crystal	symmetry	functional	mean atomic volume [Å³ per atom]
CaBeH4	Cmcm	r²SCAN	11